First-principles data

## ScTiCu4SiAl (P4/mmm)
AM05 results
volume: 13.4 Å³/atom

## ordered Ga0.5Al1.5NP (Pm), +3% uniaxial strain along [001]
PBEsol results
volume: 15.1 Å³/atom

## Mg2CdSnTe4 (P2/m)
PBEsol results
volume: 27.5 Å³/atom

## SeS2 (C2), +0.5% uniaxial strain along [010]
MACE-MPA-0+D3(BJ) (machine-learned potential) results
remark: doubtful: it relaxed to a cell whose proportions differ from the given one's by over 8%
volume: 27.3 Å³/atom